Calculated properties

formula; system; theory; remark; result
silylated SiO₂ (α-cristobalite, (101) face) with 2.4 –OSi(CH₃)₃ and 2.4 residual OH per nm²; "C atom (in a molecule with no bond to the surface; bonded to 3 H and C; C-C 1.54 Å; one of 5 alike) of intact adsorbed 2,2,6,6-tetramethyl-3,5-heptanedione (enol), adsorbate coverage of 0.61 per nm²"; r2SCAN+rVV10; one of several forms of this termination; "carbon–hydrogen bond length 1.09 angstrom; height along the surface normal, measured from the adsorbate-free slab's topmost heavy atom 2.0 angstrom"
amorphous Al₂O₃ surface at a coverage of 7.2 OH per nm²; "C atom (in a molecule with no bond to the surface; bonded to 3 H and C; one of 2 alike) of intact adsorbed tricarbonyl(2,3-dimethylbutadiene)ruthenium, adsorbate coverage of 0.90 per nm²"; r2SCAN+rVV10; "one small patch, and a learned potential made the glass; the surface is metastable, as it has a lower form"; "carbon–hydrogen bond length 1.09 angstrom; bond distance R(C–C) 1.50 angstrom; height along the surface normal, measured from the adsorbate-free slab's topmost heavy atom 2.2 angstrom"